Ta5VN6 (P-6) was studied in PET-MAD-S 1.6 (machine-learned potential), where its lowest optical phonon at the zone centre (negative if imaginary) equals 157.1 cm⁻¹.
ScAlO3 (R3c) was studied in MACE-MPA-0+D3(BJ) (machine-learned potential), where its lowest optical phonon at the zone centre (negative if imaginary) equals 231.9 cm⁻¹.